First-principles data

Co2Al3 (space group I4/mmm) by LDA -> net magnetic moment μ 0.1 Bohr magnetons per atom
Cd2FeHgTe4 (space group Pmm2), +0.75% [010] uniaxial strain by BEEF-vdW -> max. atomic spin moment ms 3.213 μ_B
δ-Ni5Ga3 by r²SCAN (remark: doubtful: it includes the strain energy of another functional's geometry) -> ΔHf -0.4 eV/atom
Au4AgAl (space group C2/m) by r²SCAN -> volume 17 Å³/atom
AlBiS (space group Cmc21) by r²SCAN -> lattice parameter along the a axis 3.452 Å, lattice parameter b 15.42 Å, lattice parameter c 6.231 Å, density ρ 5.367 g cm⁻³, mean NN distance 2.434 Å, min. Al–1NN distance 2.277 Å
Ca2Pt2In (space group Immm) by PET-OMat-S (machine-learned potential) -> volume 23 Å³/atom
hexagonal perovskite barium nickelate, -2% (11-20) biaxial strain by HSE06 -> calculated smallest valence-to-conduction band gap at the same k-point 3.216 eV, strain energy 8.263 meV/atom, average of the two in-plane principal stresses (tension taken as positive) -4.917 GPa
LuCoC2 (space group P4/nmm) by PET-OMat-S (machine-learned potential) -> bulk modulus B 185 GPa
NbMo2Se4Te2 (space group P-6m2) by r²SCAN+D3(BJ) -> calculated band gap 0.0 eV
AuS2Cl (space group C2221), +1% [100] uniaxial strain, lateral dimensions fixed by r²SCAN -> electron effective mass m* 0.59 m_0
Cu2SiSe3 (space group Cc), -0.8% biaxial strain in the (010) plane by PET-OMat-S (machine-learned potential) -> volume 21 Å³/atom
V6WFe (space group Amm2), +1% biaxial strain parallel to (001), zero out-of-plane strain by SevenNet-l3i5 (machine-learned potential) -> strain energy 3.369 meV/atom, average of the two in-plane principal stresses (tension taken as positive) 3.930 GPa
Ba2LaNbO6 (space group C2/m) by DD-r²SCANH -> calculated band gap 5.3 eV
TlCdCrBr6 (space group P312) by SevenNet-l3i5 (machine-learned potential) -> ΔHf -0.9 eV/atom
MgHg2S3 (space group Cm) by r²SCAN -> calculated band gap 0.8 eV
CsCaSbCl6 (space group P312) by HSE06 -> volume 37 Å³/atom